Computed values

strontium tantalum oxide Sr$_{2}$Ta$_{2}$O$_{7}$ [C2/m] by r2SCAN -> mean Bader charge (Sr) 1.66 e, mean Bader charge (Ta) 2.89 e, mean Bader charge (O) -1.30 e
intermetallic Sr$_{2}$CuZn$_{7}$ [P$\bar{4}$m2] by r2SCAN -> unscreened plasma energy of free electrons 5.48 eV, least unscreened plasma energy over polarisations 4.80 eV, lowest plasmon 10.72 eV, plasmonic quality −ε1/ε2 at 633 nm 1.1, sunlight absorbed by an opaque piece 26 %, daylight through a 10 nm film 30 %
C$_{6}$H$_{8}$BKN$_{4}$ [Cmc2$_{1}$] by r2SCAN+rVV10 -> hole density of states mass 15 m_e, effective density of valence states at 300 K 1.5e+21 per cm³, distance to the next valence band 0.00 eV
intermetallic Ca$_{3}$Rh$_{7}$Ga$_{2}$ [R$\bar{3}$m] by r2SCAN -> plasma frequency 2.69 eV, rms Fermi velocity 3.59 ×10⁵ m/s, resistivity times mean free path 26.7 ×10⁻¹⁶ Ω m², lowest plasma frequency 1.90 eV, highest plasma frequency 3.01 eV, resistivity times mean free path along best axis 22.0 ×10⁻¹⁶ Ω m²
sodium yttrium fluoride Na$_{2}$YF$_{6}$ [P$\bar{6}$2m] by HSE06 -> theoretical gap of one spin 10.37 eV
NiTi$_{4}$O$_{4}$(PO$_{4}$)$_{4}$ [P2$_{1}$/c] by r2SCAN+U -> volume 12.0 Å³/atom
Sr$_{3}$Si$_{2}$As$_{4}$ [C2/c] by r2SCAN+rVV10 -> mean Bader basin volume (Sr) 20.2 Å³, mean Bader basin volume (Si) 14.9 Å³, mean Bader basin volume (As) 37.6 Å³
tungsten fluoride WF$_{5}$ [C2/c] by r2SCAN+U+rVV10 -> elastic constant (C11) 46.7 GPa, elastic constant (C12) 10.3 GPa, elastic constant (C13) 20.7 GPa, elastic constant (C22) 35.7 GPa, elastic constant (C23) 9.1 GPa, elastic constant (C33) 99.8 GPa
BaMg$_{2}$(PO$_{4}$)$_{2}$ [R$\bar{3}$] by r2SCAN -> distance to the next valence band 0.00 eV
lanthanum aluminum oxide La$_{9}$Al$_{3}$O$_{2}$ [P$\bar{3}$m1] by r2SCAN -> unscreened plasma energy of free electrons 2.90 eV, least unscreened plasma energy over polarisations 2.78 eV, lowest plasmon 9.42 eV, plasmonic quality −ε1/ε2 at 633 nm 0.46, sunlight absorbed by an opaque piece 40 %, daylight through a 10 nm film 25 %
V3CrAl [C2/m] by r2SCAN -> net moment 0.00 μB/atom
beryllium tungsten oxide Be$_{4}$WO$_{7}$ [F$\bar{4}$3m] by r2SCAN -> field gradient Vzz (Be) 0.00 ×10²¹ V/m², field gradient Vzz (W) 0.00 ×10²¹ V/m²